Calculated properties

* second transition state in the aqueous cleavage of the Si-C bond of SiF3-CH3 (a cluster model of a low-k organosilicate) by acid hydrolysis with H3O⁺, 4 further explicit waters, etchant at 1 mol/L, associative path; at this point: Si-O forms, Si-C breaks and H transfer: ωB97M-V/SMD//B3LYP-D4 bond order (Wiberg) of the Si–C linkage to the departing fragment 0.46, charge of the central Si in Knizia's intrinsic atomic orbital scheme 1.99 e, IAO charge q(C) of the leaving atom -0.88 e
* bare (0001)-oriented α-Al2O3 substrate, ordered monolayer of the phosphonic acid C2H7O3P (R-PO(OH)2 → RPO3H* + H*, R = ethyl, H* on a surface anion): r²SCAN+rVV10 on rev-vdW-DF2 geometries (remark: this kind of calculation missed its lab check; at one density or more, protons moved, so the layer isn't quite the equation's product; at one density or more, includes a rearrangement of the surface) surface coverage that minimizes the energy per molecule (out of 2.56, 3.41 and 5.11) 2.56 molecules/nm²
* the gas-phase dissociative electron attachment e⁻ + HfCl3(Me-amd) → HfCl3 + Me-amd⁻, Me-amd: N,N'-dimethylacetamidinato: PBE0-D3(BJ)//ωB97X-D3(BJ) (remark: not checked against measurements) reaction threshold energy from thermochemistry at 0 K 3.48 eV
* amorphous InGaZnO4 (cooled at 270 K/ps), O atom (bonded to 3 In and 1 Zn; 3.25 Å from the defect) at an O vacancy (charge +2; the missing O was bonded to 1 In, 1 Ga and 1 Zn; nearest metals Ga at 1.7 Å, Zn at 2.4 Å, In at 2.9 Å, Zn at 3.1 Å and In at 3.6 Å): LAK on r²SCAN geometries (remark: such values missed their lab check; a learned potential made the glass; the structure isn't a minimum in HSE06; the sign means little, as η is near 1) nuclear quadrupole coupling constant C_Q of ¹⁷O 3.54 MHz
* gaseous AlH(SH), name: hydrido(sulfanyl)aluminium: CCSD(T)//ωB97X-D3(BJ) (remark: not checked against measurements) ionisation energy (vertical) 7.93 eV, IP_ad 7.13 eV, EA_vert 1.16 eV, AEA 1.56 eV, VDE (anion) 1.88 eV
* SiH2(NHtBu)2 adsorbed on fluorinated β-Ga2O3(010), with 2.9 terminal F and 8.7 bridging F per nm², coverage 0.49 per nm², intact: r²SCAN+rVV10 (remark: not checked against measurements; the surface is metastable, as it has a lower form; at best metastable, as a reacted form is lower in r2SCAN+rVV10; a bond of the surface opens) binding energy to the surface (negative if bound) -2.43 eV
* AlIn3As4 in #215, substitutional copper impurity at the indium site, atomically ordered alloy: DD-RSH-CAM (remark: spin-orbit coupling matters here, and is left out; less sure for a partly filled d or f shell; a charge may not be stable; this method missed its lab check) (−1/−2) charge transition level above the VBM 1.09 eV, (−1/−2) charge transition level below the CBM 0.07 eV
* CoSi2 (cobalt disilicide) in #225, fluorite-type structure, under a constant hydrostatic pressure of 8 GPa, in shear on (001) along [110], other stresses relaxed, stress and strain counted from the hydrostatic state: DFT (r2SCAN) (remark: past the first instability in r2SCAN) strain normal to the shear plane at 14% shear strain -1.6 %, strain normal to the shear plane at 15.8% shear strain -1.9 %, strain normal to the shear plane at 16.6% shear strain -2.1 %, strain normal to the shear plane at 17.5% shear strain -2.1 %, strain normal to the shear plane at 21% shear strain -2.3 %, strain normal to the shear plane at 24.5% shear strain -2.2 %
* CH3NH2_ads → CH2NH2_ads + H_ads on silicon-terminated tetragonal MoSi2(112): optB88-vdW//rev-vdW-DF2 (remark: the same calculation in rev-vdW-DF2 missed its lab check; the barrier may be too low, as DFT didn't follow the whole path) activation energy from the adsorbed reactant 1.67 eV, transition-state energy relative to the gas-phase reactant 0.42 eV
* the gas-phase abstraction Al(CH3CH(CH3)O)(CH3)2 + OH → Al(CH3C(CH3)O)(CH3)2 + H2O: ωB97X-D3(BJ) reaction entropy change ΔS at 298 K and a pressure of 1 bar 11.2 J/(mol K), vibrational zero-point term in ΔrH -3.2 kJ/mol
* wurtzite GaN in P63mc, N on Ga's site, charge -1, spin 1/2, about Cs symmetry, nucleus: Ga with 4 N at 1.92 to 1.99 Å, 2.75 Å from the atom with the most spin, mean of 2 alike: hybrid DFT (HSE06) (remark: the isotropic part lacks core polarization) ⁶⁹Ga A-tensor eigenvalue of least magnitude 165 MHz, middle principal value of A(⁶⁹Ga) by magnitude 166 MHz, principal value of A(⁶⁹Ga) with the greatest magnitude 196 MHz
* TiSi in Pnma, W on Ti's site: LAK + defect scattering theory (remark: not checked against measurements; only the initial slope, as a whole at.% may add far less) average residual resistivity per at.% over crystal directions, dilute limit 25.3 μΩ cm per at.%
* amorphous Al2SiO5 with one added La atom, cell average, taking the minimum-energy configuration from each cell: r²SCAN+rVV10 on r²SCAN geometries (remark: not checked against measurements; a learned potential made the glass; charge or spin leaves the guest in some cells) (+1/0) charge transition level above the VBM 3.43 eV
* the gas-phase dissociative ionization e⁻ + S(OH) → S⁺ + OH + 2 e⁻: ωB97M-V//ωB97X-D3(BJ) (remark: not checked against measurements) reaction threshold energy from thermochemistry at 0 K 13.76 eV
* gas-phase reaction TeHI → Te + HI: PBE0-D3(BJ) (remark: not checked against measurements; spin-orbit coupling is treated only roughly) enthalpy change of the reaction at 298 K 147.5 kJ/mol, molar reaction entropy Δ_rS_m at 298 K and 1 bar 97 J/(mol K)
* m-zirconia, oxygen vacancy, charge 0, on the O site with 4 Zr at 2.15 to 2.27 Å, atom: O with 4 Zr at 2.12 to 2.34 Å, 2.5 Å from the defect: r²SCAN ΔSCF (remark: such values missed their lab check) O 1s XPS chemical shift vs. the equivalent site in the defect-free crystal 0.09 eV, O 1s core-level shift with respect to the site-averaged pristine bulk value 0.31 eV, initial-state component of the oxygen 1s XPS chemical shift, referenced to the same crystallographic site in the defect-free host 0.18 eV, ΔEB(O 1s) due to final-state effects (vs. the same site in the pristine host) -0.09 eV